Computed values

compound; symmetry; case; theory; remark; substitution energy [eV]
triclinic Pb₆SeTe₅; P-1; antimony incorporated on the tellurium sublattice (Sb_Te) (site 2 of 3), 1 in every 10 substituted; DFT (PBEsol); doubtful: it includes the strain energy of another functional's geometry; 1.24
tetragonal GaAlAs₂; I-4m2; tellurium incorporated on the arsenic sublattice (Te_As) (next to 2 Al and 2 Ga), 1 in every 16 substituted; PET-OMat-S (machine-learned potential); -; 0.44
A15 Nb3Sn; Pm-3n; Bi substituting for Sn, 1 in 8; DFT (LDA); doubtful: it includes the strain energy of another functional's geometry; 0.83
manganese aluminium boride MAB phase; Cmmm; molybdenum incorporated on the manganese sublattice (Mo_Mn), 1 in every 10 substituted; DFT (PBEsol); -; 0.58
orthorhombic cobalt monoboride; Pnma; nickel incorporated on the cobalt sublattice (Ni_Co), 1 in every 16 substituted; DFT (PBEsol); -; 0.26
cubic BiLa₄Sb₃; Pm-3m; tellurium incorporated on the bismuth sublattice (Te_Bi), 1 in every 4 substituted; DFT (r2SCAN); -; -1.61
trigonal SnGe₁₁; P3m1; boron incorporated on the germanium sublattice (B_Ge) (site 10 of 11), 1 in every 44 substituted; PET-OMAD-S (machine-learned potential); -; 0.93
Al2AsSb; P-4m2; Sn substituting for Sb, 1 in 8; PET-OMat-S (machine-learned potential); -; 1.13
rhombohedral Al₂PAs; R3m; magnesium incorporated on the aluminum sublattice (Mg_Al) (next to 3 As and 1 P), 1 in every 14 substituted; PET-MAD-S 1.6 (machine-learned potential); -; 0.75
trigonal Sr₂H₃I; P-3m1; selenium incorporated on the iodine sublattice (Se_I), 1 in every 4 substituted; PBE+D3; doubtful: it includes the strain energy of another functional's geometry; 1.21
rock-salt SrO; Fm-3m; N substituting for O, 1 in 16; MACE-MPA-0 (machine-learned potential); -; 5.31
tetragonal Pd₂GdP₂; I4/mmm; nickel incorporated on the palladium sublattice (Ni_Pd), 1 in every 10 substituted; DFT (PBE); -; 0.01
monoclinic TiHfN₂; P2/m; lead incorporated on the titanium sublattice (Pb_Ti) (site 2 of 2), 1 in every 6 substituted; MACE-MPA-0 (machine-learned potential); -; 7.15
BiSb₃Se₆; -; titanium incorporated on the antimony sublattice (Ti_Sb) (site 1 of 3) in a sheet, 1 in every 6 substituted; DFT (PBEsol); -; -1.80
cubic hafnium(IV) telluride; Fd-3m; titanium incorporated on the hafnium sublattice (Ti_Hf), 1 in every 16 substituted; DFT (PBEsol); -; 0.45
hexagonal magnesium monosulfide; P6₃mc; copper incorporated on the magnesium sublattice (Cu_Mg) (site 1 of 2), 1 in every 16 substituted; DFT (r2SCAN); -; 3.67
monoclinic CrWSi₄; C2/m; cobalt incorporated on the chromium sublattice (Co_Cr), 1 in every 6 substituted; DFT (r2SCAN); doubtful: it includes the strain energy of another functional's geometry; 1.31
rhombohedral IrRu₅; R32; cobalt incorporated on the iridium sublattice (Co_Ir), 1 in every 4 substituted; DFT (r2SCAN); -; 0.91
tetragonal Pd₅Ti₃; P4/mmm; lithium incorporated on the palladium sublattice (Li_Pd) (next to 5 Pd and 5 Ti), 1 in every 20 substituted; DFT (r2SCAN); doubtful: it includes the strain energy of another functional's geometry; 0.74
CuPt-ordered Ga₂AsSb; R3m; mercury incorporated on the gallium sublattice (Hg_Ga) (next to 3 As and 1 Sb), 1 in every 14 substituted; MACE-MPA-0 (machine-learned potential); -; 0.70
beta-TiCl3; P63/mcm; Ru substituting for Ti, 1 in 6; rev-vdW-DF2; -; 3.99
anatase-type tin(IV) oxide; -; bismuth incorporated on the tin sublattice (Bi_Sn), 1 in every 10 substituted; revTPSS; doubtful: it includes the strain energy of another functional's geometry; 2.82
rhombohedral Sc₃GaO₆; R-3; zirconium incorporated on the scandium sublattice (Zr_Sc) (site 1 of 2), 1 in every 12 substituted; PET-OMat-S (machine-learned potential); -; 0.18
trigonal Mo₂W₂S₃Se₅; P3m1; indium incorporated on the tungsten sublattice (In_W) (next to 6 Se), 1 in every 6 substituted; revPBE; doubtful: it includes the strain energy of another functional's geometry; 3.74
galena (lead monosulfide); -; selenium incorporated on the sulfur sublattice (Se_S), 1 in every 16 substituted; DFT (PBE); -; 0.00
tetragonal Ge₂Si₅C; I-4; arsenic incorporated on the silicon sublattice (As_Si) (next to 4 Si), 1 in every 20 substituted; MACE-MPA-0 (machine-learned potential); -; -0.20
orthorhombic Ga₃Rb; F222; tin incorporated on the gallium sublattice (Sn_Ga) (4-fold site), 1 in every 18 substituted; PBE+D3; doubtful: it includes the strain energy of another functional's geometry; 0.46
WZrSeTe3; P3m1; Sb substituting for Zr, 1 in 4; optB88-vdW; doubtful: it includes the strain energy of another functional's geometry; 3.57
orthorhombic strontium hafnium oxide; Pnma; zirconium incorporated on the hafnium sublattice (Zr_Hf), 1 in every 8 substituted; DFT (r2SCAN); -; 0.29
pyrochlore yttrium digermanate; -; aluminum incorporated on the germanium sublattice (Al_Ge), 1 in every 8 substituted; DFT (PBE); -; -1.37
AlB2-type MgB2; P6/mmm; Cd substituting for Mg, 1 in 8; MACE-MPA-0 (machine-learned potential); -; 2.12
CuPt-ordered Ga₂PAs; -; tellurium incorporated on the arsenic sublattice (Te_As), 1 in every 7 substituted; DFT (PBE); doubtful; 0.98